Computed values

[PBE] tetragonal Mn2Fe3PtNi4 (P4mm, no. 99): density of states within about 0.2 eV of the Fermi level = 0.793 states/eV per atom, spin polarisation near the Fermi level = -47.60 %, largest spin moment on one atom = 3.432 μB
[PET-OMat-S+D3(BJ) (machine-learned potential)] double perovskite Ba2ScNbO6 (Fm-3m), +0.8% biaxial strain in the (001) plane: volume = 14.4 Å³ per atom